Calculations on the gas-phase ion-pair formation e⁻ + C2F2 → C2F⁺ + F⁻ + e⁻ (parent molecule: difluoroacetylene) with CCSD(T)//ωB97X-D3(BJ) (remark: not checked against measurements) yield a thermochemical threshold energy at 0 K of 13.21 eV.

Calculations on electron-impact production of S⁺ from gaseous PbS with neutral Pb and 2 free electrons in the final state with PBE0-D3(BJ)//ωB97X-D3(BJ) (remark: not checked against measurements; an atom's spin-orbit lowering may be too small) yield a thermochemical threshold energy at 0 K of 14.20 eV.

With B2GP-PLYP-D3(BJ)//ωB97X-D3(BJ), we obtain for the gas-phase dissociative electron attachment e⁻ + AsCl2(NEtMe) → AsCl(NEtMe)⁻ + Cl (remark: not checked against measurements) a thermochemical threshold energy at 0 K of 1.92 eV.

Calculations on the gas-phase dissociative electron attachment e⁻ + SiH(OEt) → SiH + OEt⁻ with CCSD(T)//ωB97X-D3(BJ) (remark: not checked against measurements) yield a thermochemical threshold energy at 0 K of 3.03 eV.

Calculations on the gas-phase dissociative ionization e⁻ + Cu(acac)(OH2) → Cu(OH2)⁺ + acac + 2 e⁻ (acac: acetylacetonato) with PBE0-D3(BJ)//ωB97X-D3(BJ) (remark: not checked against measurements) yield a thermochemical threshold energy at 0 K of 10.09 eV.

Calculations on the gas-phase dissociative electron attachment e⁻ + MoOCl(NEtMe) → MoOCl⁻ + NEtMe with ωB97M-V//ωB97X-D3(BJ) (remark: not checked against measurements; a ground state's spin is unsure) yield a thermochemical threshold energy at 0 K of 1.80 eV.

With ωB97M-V//ωB97X-D3(BJ), we obtain for the gas-phase ion-pair formation e⁻ + SnMe3Cl → SnMe3⁺ + Cl⁻ + e⁻ (remark: not checked against measurements) a thermochemical threshold energy at 0 K of 7.00 eV.

With r2SCAN-D4//ωB97X-D3(BJ), we obtain for the gas-phase dissociative ionization e⁻ + ZrH(NHMe)3 → ZrH(NHMe)2⁺ + NHMe + 2 e⁻ (remark: not checked against measurements) a thermochemical threshold energy at 0 K of 9.76 eV.

With B2GP-PLYP-D3(BJ)//ωB97X-D3(BJ), we obtain for dissociative ionization of gas-phase MoCl$_{5}$(AsH$_{3}$) by electron impact to give MoCl$_{4}$(AsH$_{3}$)⁺ + Cl + 2e⁻ (remark: not checked against measurements) a thermochemical threshold energy at 0 K of 10.20 eV.

With ωB97M-V//ωB97X-D3(BJ), we obtain for the reaction Ni(O$_{2}$CH)$_{2}$(g) + e⁻ → Ni(O$_{2}$CH)⁺(g) + O$_{2}$CH⁻(g) + e⁻ (remark: not checked against measurements; a ground state's spin is unsure) a thermochemical threshold energy at 0 K of 9.01 eV.

Calculations on the gas-phase dissociative electron attachment e⁻ + SiEt(OMe)2 → Si(OMe)2 + C2H5⁻ with ωB97M-V//ωB97X-D3(BJ) (remark: not checked against measurements) yield a thermochemical threshold energy at 0 K of 1.62 eV.

With PBE0-D3(BJ)//ωB97X-D3(BJ), we obtain for the gas-phase ion-pair formation e⁻ + Al(iBu)2 → Al(iBu)⁺ + iBu⁻ + e⁻ (remark: not checked against measurements) a thermochemical threshold energy at 0 K of 8.95 eV.